DFT results

YAgS2 in P3m1, Cd substituting for Ag, 1 in 9 by HSE → computed widest band gap in the vicinity of the Fermi level 3.025 eV, computed highest occupied to lowest unoccupied eigenvalue gap 0.000 eV
EuI$_{2}$ in Pbca, orthorhombic, Se-for-I substitution (Se$_{I}$) (3-fold site), 1 out of 16 by MACE-MPA-0+D3(BJ) (machine-learned potential) → ΔE$_{sub}$ 0.72 eV
TiTaIr$_{2}$ in P4/mmm, tetragonal, (110) surface plane, 8.2 Å thick film by r²SCAN → mean nearest-neighbor separation 2.632 angstrom, geometric slab thickness excluding atomic radii 6.698 angstrom, shortest interatomic contact 2.536 angstrom
CsRbHgTe in F-43m, neutral Te-on-Hg antisite, 32-atom cell by r²SCAN → average outward displacement of the defect's nearest neighbors -0.073 angstrom, displacement d$_{max}$ of the most displaced host atom 0.268 angstrom
MnAg2Au6Cu2 in C2/m by LDA → net spin moment 0.37 Bohr magnetons per atom
HfTa$_{3}$WC$_{5}$ in I4mm, tetragonal, (110) surface plane, 6.7 Å thick film by HSE12s → average DOS within approximately ±0.2 eV of the Fermi level 0.285 states/eV per atom
Nb$_{3}$W$_{3}$Mo in Cm, monoclinic, neutral Mo antisite on the Nb site (Mo$_{Nb}$) (site 2 of 3), cell size N$_{atoms}$ = 28 by r²SCAN → average DOS within approximately ±0.4 eV of the Fermi level 0.559 states/eV per atom
ThSi2-type YSi$_{2}$, (110) surface plane, 8.3 Å thick film by r²SCAN → work function 3.85 eV [experiment: YSi2 (phase not stated): work function = 3 eV]
WRu$_{3}$Si$_{2}$ in P4/mmm, tetragonal, neutral W-site vacancy (V$_{W}$), 24-atom supercell, elemental reference states by r²SCAN (remark: doubtful) → formation energy E$_{f}$ 2.84 eV
Co3Ni in P-6m2 by GGA-PBEsol → average DOS within approximately ±0.4 eV of the Fermi level 1.020 states/eV per atom, DOS spin polarization near E$_{F}$ -55.87 %, largest on-site spin moment 1.649 μB
VMo in Fd$\bar{3}$m, cubic, (111) surface plane, 10.5 Å thick film by r²SCAN → average DOS within approximately ±0.2 eV of the Fermi level 0.972 states/eV per atom
InSnSb in P3m1, trigonal, (11$\bar{2}$0) surface plane, 10.7 Å thick film by r²SCAN → computed electronic band gap 0.00 eV
Mg2IrCu3 in R-3m, neutral Ir-on-Cu antisite, 24-atom cell, from the pure elements by LDA → formation energy E$_{f}$ 0.30 eV
RuRhAl$_{2}$ in Fm$\bar{3}$m, cubic, Ni-for-Rh substitution (Ni$_{Rh}$), 1 out of 8 by PET-OMat-S (machine-learned potential) → ΔE$_{sub}$ 0.73 eV
TaRuAu in I4mm, (110) surface, 11.7 Å film by N12 → surface energy γ 2.08 J m-2
Li2CuO2 in C2/m, Se substituting for O, 1 in 12 by SevenNet-l3i5 (machine-learned potential) → ΔE$_{sub}$ 3.26 eV
V2CoOs in P4/mmm by HSE → net spin moment 0.73 Bohr magnetons per atom
Ni$_{6}$SbTe$_{2}$ in I4mm, tetragonal, (100) surface plane, 5.6 Å thick film by BEEF-vdW → average DOS within approximately ±0.2 eV of the Fermi level 0.922 states/eV per atom
RhNiZn$_{2}$ in Fm$\bar{3}$m, cubic, (110) surface plane, 4.1 Å thick film by GGA-PBEsol → average DOS within approximately ±0.2 eV of the Fermi level 1.176 states/eV per atom
C40 CrSi$_{2}$, Mn-for-Si substitution (Mn$_{Si}$), 1 out of 18 by B1WC (remark: doubtful: the moment doesn't fit the electron count, so bands are partly filled on this k-mesh) → computed widest band gap in the vicinity of the Fermi level 0.237 eV, computed highest occupied to lowest unoccupied eigenvalue gap 0.000 eV, total magnetization of the cell 3.75 μB, largest on-site spin moment 3.530 μB [experiment: undoped CrSi2 (P6222): band gap = 0.3 eV (approximate value)]
MgSe$_{2}$ in Pnnm, orthorhombic, neutral Se antisite on the Mg site (Se$_{Mg}$), 24-atom supercell, Se-rich conditions by PET-OMat-S (machine-learned potential) → formation energy E$_{f}$ 1.54 eV
ZrSbSe in C2/m, Mo substituting for Sb, 1 in 10 by v2-sregTM → average DOS within approximately ±0.4 eV of the Fermi level 0.326 states/eV per atom
Ti2MoGe2Si4 in C222, (001) surface, 19.6 Å film by r²SCAN+SOC → surface energy γ 2.10 J m-2
4H-GeC in P6$_{3}$mc, hexagonal, neutral Ge-site vacancy (V$_{Ge}$) (site 1 of 2), cell size N$_{atoms}$ = 32 by r²SCAN → total magnetization of the cell 0.000 μB, largest on-site spin moment 0.436 μB